Computed values

zinc-blende GaAs in F-43m
functional: r2SCAN
on-site force constant of Ga (in any direction): 9.6 eV/Å²

gas-phase dissociative ionization e⁻ + ZnEt(CF3) → Zn(CF3)⁺ + C2H5 + 2 e⁻
functional: r²SCAN-D4//ωB97X-D3(BJ)
remark: not checked against measurements
thermochemical threshold energy at 0 K: 10.89 eV

low-density a-InGaZnO₄ (ρ = 4.75 g/cm³), Ga atom (bonded to 4 O; 3.00 Å from the defect) at interstitial H (charge -1; as a hydroxyl; nearest metals Zn at 2.4 Å, In at 2.7 Å, Ga at 3.0 Å, Zn at 3.4 Å and Zn at 4.0 Å)
functional: r2SCAN
remark: such values missed their lab check; a learned potential made the glass; metals trap two of the electrons, and in HSE06 such forms are almost never as stable as charge +1; includes a lasting rearrangement of the glass
quadrupole coupling C_Q of ⁷¹Ga: -22.7 MHz
field-gradient asymmetry η: 0.65

Ti on W's site beside a vacancy of S in free-standing monolayer 2H-WS2
functional: HSE06
remark: not checked against measurements
binding energy (positive if they attract) (between neutral defects): 0.26 eV